1. β-gallium monosulfide: PBEsol, with the gap widened to HSE06's electronic permittivity with the gap widened to HSE06's 5.9, static permittivity with the gap widened to HSE06's 8.2
2. delafossite copper indium oxide, carriers: electrons: PBEsol, with the gap widened to HSE06's electronic permittivity with the gap widened to HSE06's 4.7, static permittivity with the gap widened to HSE06's 8.1
3. BeCdSn2P4 (No. 82): PBEsol, with the gap widened to HSE06's electronic permittivity with the gap widened to HSE06's 10.1, static permittivity with the gap widened to HSE06's 12.4
4. K2PtH4 (No. 123), carriers: electrons: PBEsol, with the gap widened to HSE06's electronic permittivity with the gap widened to HSE06's 3.3, static permittivity with the gap widened to HSE06's 6.6